r2SCAN predicts that Al₅Cu₃Pt₂ (space group P4/mmm) ((001) in-plane biaxial strain of -0.75%) has an energy relative to the unstrained cell of 0.953 meV/atom and a mean in-plane stress, positive in tension of -1.237 GPa.
PBEsol predicts that titanium dioxide-II (space group Pbcn) ((010) in-plane biaxial strain of -1.2%) has an energy relative to the unstrained cell of 3.547 meV/atom and a mean in-plane stress, positive in tension of -4.359 GPa.
As measured, GaF3 (R-3c) has a density of 4.47 g/cm³ (rhombohedral) and a = 5, c = 12.97 Å (VF3 type). PBEsol gives rhombohedral gallium fluoride a density of 4.451 g/cm³, a mean distance to the nearest neighbour of 1.922 Å, a lattice constant a of 4.963 Å, a lattice constant c of 13.29 Å and a mean distance from the Ga site to its 6 nearest neighbours of 1.922 Å.
rev-vdW-DF2 predicts that ZrPt2Se6 (space group P-3m1) has a density of states within about 0.2 eV of the Fermi level of 0.157 states/eV per atom.